| crystal | symmetry | case | method | remark | result |
|---|---|---|---|---|---|
| alpha-aluminum(III) oxide | - | V_Al defect, charge -2, spin 1/2, about C1 symmetry, nucleus: O with 4 Al at 1.84 to 1.98 Å, 2.62 Å from the atom with the most spin | DD-PBE0 on HSE06 geometries | - | ¹⁷O hyperfine coupling (A_xx + A_yy + A_zz)/3 -1.94 MHz; ¹⁷O dipolar hyperfine coupling T (A∥ = a_iso + 2T) -3.48 MHz; quadrupolar coupling constant χ of oxygen-17 2.21 MHz; Voronoi spin population of the atom 0.016 electrons |
| clean Ir(111) surface | - | surface Ir atom (bonded to H and 9 Ir; 0.1 Å above the adsorbate-free surface's top heavy atom) beside intact adsorbed GaMe3, at a coverage of 0.98/nm² | r2SCAN+rVV10 | at best metastable, as a reacted form is lower | d(Ir–H) 1.97 Å; shortest Ir–Ir bond length 2.71 Å; maximum Ir–Ir bond length 2.74 Å |
| the reaction CH3CHCH* → CH3CCH* + H* on Al-terminated Al3Ti(110) | - | - | rev-vdW-DF2 | not checked against measurements | energy change of the surface reaction, each species adsorbed on its own -0.03 eV |
| cubic gallium monophosphide | - | As_Ga defect, net charge +2 e | r2SCAN meta-GGA | - | shortest As–P distance around As (×4) 2.36 Å; spring constant along the As–P axis for each of the 4 nearest P atoms 5.6 eV/Å² |
| parallel-plate capacitor of wurtzite-type Al₀.₆₇Sc₀.₃₃N(0001) with both Pt(111) plates grounded | - | 8 cation planes thick, ordered alloy with zigzag chains of the rarer cation, fcc Pt strained to fit the film, abrupt single-domain model, with Mg in place of all the outermost cations at its top interface, polarized toward the top interface, polarity named as it started, planes counted from the interface that the polarization points away from | r2SCAN+rVV10 | not checked against measurements; the film didn't stay uniform, so its phase and any polarization are only the starting ones | average atoms-in-molecules (AIM) charge per cation in cation layer 7 2.23 e; average atoms-in-molecules (AIM) charge per cation in cation layer 8 1.66 e |
| molybdenum | Im3̄m, No. 229 | tensile loading in the [111] direction, uniaxial stress state | r2SCAN meta-GGA | - | min. phonon freq. (15% tensile strain, small-supercell q-points, excl. Γ acoustic modes, imaginary if < 0) 2.14 THz; min. phonon freq. (20% tensile strain, small-supercell q-points, excl. Γ acoustic modes, imaginary if < 0) 1.66 THz |
| the gas-phase reaction Ti(MeCp)H3 → Ti(MeCp)H2 + H | - | - | a collision-limit estimate on r2SCAN-D4//PBE0-D3(BJ) | not checked against measurements | log10 of the upper-bound first-order rate constant (s⁻¹) in the high-pressure limit at 200 °C -10.0; log10 of the upper-bound first-order rate constant (s⁻¹) in the high-pressure limit at 300 °C -5.2; log10 of the upper-bound first-order rate constant (s⁻¹) in the high-pressure limit at 400 °C -1.8 |
| amorphous InGaZnO4 (cooled at 270 K/ps) | - | Zn atom (neighbours O at 1.88, 2.02, 2.04 and 2.13 Å; H at 1.70 Å; nearest metal Zn at 2.71 Å; 1.7 Å from the defect) at interstitial H (charge 0; as H on metal; nearest metals Zn at 1.7 Å, Zn at 1.7 Å, Zn at 2.6 Å, Zn at 2.7 Å and Zn at 3.0 Å) | r2SCAN meta-GGA | a learned potential made the glass; the isotropic part lacks core polarization; this form is never the stable one in HSE06 | isotropic ⁶⁷Zn hyperfine coupling constant -20.6 MHz; smallest-magnitude principal value of the ⁶⁷Zn hyperfine tensor -7.5 MHz; intermediate-magnitude principal value of the ⁶⁷Zn hyperfine tensor -18.1 MHz; largest-magnitude principal component of the zinc-67 hyperfine interaction -36.2 MHz |